Task: estimate the r2SCAN result for Pb3TlPd2 [Fmm2].
Answer: G-modulus 21 GPa and Young's modulus (Y) 57 GPa

Task: estimate the r2SCAN result for the (131) surface of Hf2CuGe4 [Cmcm].
Answer: surface formation energy 1.50 J m-2

Task: estimate the r2SCAN result for ZnCuKTe2 [I-4m2].
Answer: volume per atom 27.3 Å^3/atom

Q: What does r2SCAN+rVV10 give for Sn15HfTe16 [R-3m]?
A: The G-modulus is 18 GPa and the Young's modulus (Y) is 49 GPa.

Task: estimate the r2SCAN+rVV10 result for Pb4Hg2Cs [Cmmm].
Answer: volume per atom 33.3 Å^3/atom

Q: What does r2SCAN give for Na2Au5Sn3 [P-4m2]?
A: The volume per atom is 23.1 Å^3/atom.

Q: What does r2SCAN give for a dilute Ca impurity in Ti4BN2 [Cmcm]?
A: The Ca solution enthalpy is 2.22 eV, the solution energy of Ca at the solubility limit is 2.22 eV and the lattice volume change per dissolved calcium atom is 8.7 Å3.

Q: What does r2SCAN give for pseudowollastonite-type SrGeO3 [C2/c]?
A: The formation enthalpy is -2.51 eV atom⁻¹.

Task: estimate the r2SCAN result for Hf4DyN6 [Cmcm].
Answer: formation enthalpy -1.98 eV atom⁻¹

Task: estimate the r2SCAN result for Ga2PtLi [Fm-3m].
Answer: formation enthalpy -0.65 eV atom⁻¹

Q: What does r2SCAN give for ZrNF [P21/c]?
A: The formation enthalpy is -2.85 eV atom⁻¹.

Task: estimate the MS2 result for Tc2WTi [Fm-3m].
Answer: formation enthalpy -0.46 eV atom⁻¹